Simulation summary

When CaMnOS (space group Cmc2$_1$, No. 36) is calculated with DFT-r2SCAN, the maximum local spin magnetic moment μ$_{spin}$ within a sphere is 3.73 μ_B and the stabilization energy of the best altermagnetic state over the best competing magnetic state is -56 meV per magnetic atom. When NiFe$_2$S$_4$ (space group Fd$\bar{3}$m, No. 227) is calculated with DFT-r2SCAN, the maximum local spin magnetic moment μ$_{spin}$ within a sphere is 1.79 μ_B and the stabilization energy of the best altermagnetic state over the best competing magnetic state is -13 meV per magnetic atom.